Task: estimate the HSE06 result for Sc2ZrGaN in P4/mmm (remark: doubtful: it includes the strain energy of another functional's geometry).
Answer: formation energy -1.16 eV/atom

Task: estimate the PBEsol result for Cd3Sn in Pm-3m (remark: without LO-TO splitting).
Answer: highest zone-center phonon 116 cm-1

Q: What does HISS give for InGa4AlP6 in P3m1?
A: The transverse speed of sound in a polycrystal is 3.741 km/s and the elastic Debye temperature is 448.8 K.

Q: What does HSE06 give for In4Al2AsSb5 in P3m1 (-2% biaxial strain in the (0001) plane)?
A: The volume is 31.0 Å³/atom.

Task: estimate the WC result for Nb2Pt in P4/nmm.
Answer: formation energy -0.39 eV/atom

Task: estimate the HSE06 result for In4BPAs4 in Imm2 (remark: doubtful).
Answer: calculated smallest direct gap 0.226 eV

Q: What does r²SCAN+D3(BJ) give for Cs2GeF2Cl4 in I4/mmm (at 3 GPa)?
A: The volume is 23.8 Å³/atom.

Task: estimate the OFR2 result for CsKPbF6 in P3m1.
Answer: volume 17.6 Å³/atom

Q: What does PBEsol give for Sc6InBi2S3 in C2/m?
A: The bulk modulus is 81 GPa.

Q: What does MACE-MPA-0 (machine-learned potential) give for MnNi3S4 in P-43m?
A: The lowest optical phonon at the zone centre (negative if imaginary) is 78.14 cm⁻¹.

Task: estimate the PBEsol result for Sr5MgSe5S in Cm.
Answer: longitudinal speed of sound in a polycrystal 4.435 km/s, transverse speed of sound in a polycrystal 2.577 km/s and elastic Debye temperature 281.4 K

Task: estimate the r2SCAN result for YVOSe2 in C2/m (at 2.5 GPa) (remark: without LO-TO splitting).
Answer: highest zone-center phonon 509 cm-1